HSE06-D3(BJ)//r2SCAN+rVV10 run on hydrogen-passivated Si(100)-2×1 surface with one H bonded to each dimer Si atom, reaction Si-H* + GaEt3 → Si-GaEt2* + C2H6 (ligand exchange on a hydrogen-ended surface), slab area 1.18 nm² per cell (remark: not checked against measurements) finished: ΔE‡ relative to the adsorbed reactants = 0.96 eV, transition-state energy relative to the separated reactants = 0.19 eV, reverse activation energy relative to the adsorbed products = 1.67 eV, overall kinetic barrier (largest E_later − E_earlier over all pairs of states, counting desorption) = 0.96 eV
RPBE//r2SCAN+rVV10 run on a-SiO2 (4.1 OH/nm²), etch step (*O)3SiCl + Cl2(g) → (*O)2SiCl2 + *OCl (Cl2 breaking the Si-O back bond), initial coordination shell of the reacting Si: 3 O at 1.61, 1.63 and 1.64 Å plus 1 Cl at 2.01 Å, scissile bond 1.64 Å, supercell area 1.45 nm² (remark: r2SCAN+rVV10 missed its lab check on barriers; a lower path may exist; one patch of a glass that a learned potential made; one site of one small amorphous model; the surface is metastable, as it has a lower form) finished: reaction barrier measured from the adsorbed initial state = 2.73 eV, transition-state energy relative to the separated reactants = 2.79 eV, reverse barrier = 2.29 eV, Ea,overall (largest value of later-state energy minus earlier-state energy) = 2.79 eV